Computed values

We ran r²SCAN+rVV10 with HSE06 band edges on tetragonal SrAu2O4(110) deposited on tetragonal ZnSiAs2(110) and found that its VBO (film − the substrate) is -1.03 eV and its CBO (film − the substrate) is 0.400 eV.
When cubic ZnS(110) deposited on cubic Cs2TeCl6(110) is calculated with r²SCAN+rVV10 with HSE06 band edges, the VBO (film − the substrate) is 1.27 eV and the CBO (film − the substrate) is 1.49 eV.
When cubic ScNiSb(110) deposited on rock-salt MgO(100) is calculated with r²SCAN+rVV10 with HSE06 band edges, the VBO (film − the substrate) is 4.08 eV and the CBO (film − the substrate) is -2.26 eV.
We ran r²SCAN+rVV10 with HSE06 band edges on R-3m NaTmS2(10-11) on Ia-3 Y2O3(110) (remark: 4f levels left out) and found that its VBO (film − the substrate) is 1.76 eV and its CBO (film − the substrate) is -0.752 eV.
When cubic ZnSe(110) deposited on orthorhombic PbZrO3(001) is calculated with r²SCAN+rVV10 with HSE06 band edges, the VBO (film − the substrate) is 1.32 eV and the CBO (film − the substrate) is 0.132 eV.
When rhombohedral CsICl2(10-11) deposited on tetragonal CuInSe2(101), coincidence cell 2 is calculated with r²SCAN+rVV10 with HSE06 band edges, the VBO (film − the substrate) is -0.815 eV and the CBO (film − the substrate) is 1.65 eV.
When cubic Cs2GeF6(111) deposited on trigonal CaMg2Sb2(0001) is calculated with r²SCAN+rVV10 with HSE06 band edges, the VBO (film − the substrate) is -7.22 eV and the CBO (film − the substrate) is 0.404 eV.
When Fm-3m K2Pt(111) on R-3c Al2O3(01-12) is calculated with r²SCAN+rVV10 with HSE06 band edges, the VBO (film − the substrate) is 2.53 eV and the CBO (film − the substrate) is -3.84 eV.